{"compound": "strontium scandium aluminum oxide Sr₆Sc₂Al₄O₁₅", "space_group": "C2", "system": "Zr substituting for Sc (ZrSc), Δμ at the growth limit of lowest defect ΔHf", "method": "r2SCAN with HSE06 band edges", "formation energy with the Fermi level at midgap [eV]": -1.10}
{"compound": "calcium yttrium oxide CaY₂O₄", "space_group": "Cmcm", "system": "Mg substituting for Y (MgY), Δμ at the growth limit of lowest defect ΔHf", "method": "r2SCAN with HSE06 band edges", "formation energy with the Fermi level at midgap [eV]": 0.34}
{"compound": "bismuth tantalum oxide Bi₇Ta₃O₁₈", "space_group": "P1", "system": "N substituting for O (NO), lattice site 1a (0.12 0.51 0.43), growth environment most favourable for its incorporation", "method": "r2SCAN with HSE06 band edges", "formation energy with the Fermi level at midgap [eV]": 2.71}
{"compound": "galena (PbS)", "space_group": "Fm-3m", "system": "Pb vacancy, in the growth that favours it most", "method": "r2SCAN+rVV10 with HSE06 band edges", "formation energy with the Fermi level at midgap [eV]": -0.04}
{"compound": "MgHgSe2", "space_group": "P-4m2", "system": "Li on Mg's site, in the growth that favours it most", "method": "r2SCAN+rVV10 with HSE06 band edges", "formation energy with the Fermi level at midgap [eV]": 0.40}
{"compound": "barium magnesium antimonide BaMg₂Sb₂", "space_group": "P3̄m1", "system": "vacant Sb site (VSb), Δμ at the growth limit of lowest defect ΔHf", "method": "r2SCAN+rVV10 with HSE06 band edges", "remark": "further charges may be stable", "formation energy with the Fermi level at midgap [eV]": 1.44}
{"compound": "potassium lanthanum telluride KLaTe₂", "space_group": "R3̄m", "system": "La-on-K antisite (LaK), Δμ at the growth limit of lowest defect ΔHf", "method": "r2SCAN+rVV10 with HSE06 band edges", "remark": "further charges may be stable", "formation energy with the Fermi level at midgap [eV]": -0.91}
{"compound": "magnesium arsenide MgAs₂", "space_group": "I4₁22", "system": "N substituting for As (NAs), Δμ at the growth limit of lowest defect ΔHf", "method": "r2SCAN with HSE06 band edges", "formation energy with the Fermi level at midgap [eV]": 2.21}
{"compound": "CdSiAsP", "space_group": "I2₁2₁2₁", "system": "H interstitial defect (Hᵢ), Δμ at the growth limit of lowest defect ΔHf", "method": "r2SCAN with HSE06 band edges", "formation energy with the Fermi level at midgap [eV]": 1.46}
{"compound": "open-framework Si (Si24)", "system": "vacancy (VSi), 8f site at (0, 0.03, 0.09), most favorable growth conditions for the defect", "method": "r2SCAN with HSE06 band edges", "remark": "In silicon so small a cell misses the pairing of the vacancy's bonds, so +1 comes out stable, which it isn't, and in r2SCAN the levels were 0.4 eV off", "formation energy with the Fermi level at midgap [eV]": 3.70}
{"compound": "MgGeSb₂", "space_group": "I4̄2d", "system": "vacant Mg site (VMg), Δμ at the growth limit of lowest defect ΔHf", "method": "r2SCAN+rVV10 with HSE06 band edges", "remark": "further charges may be stable", "formation energy with the Fermi level at midgap [eV]": 0.91}
{"compound": "aluminum tantalum oxide AlTaO₄", "space_group": "C2/m", "system": "H interstitial defect (Hᵢ), Δμ at the growth limit of lowest defect ΔHf", "method": "r2SCAN with HSE06 band edges", "formation energy with the Fermi level at midgap [eV]": 0.46}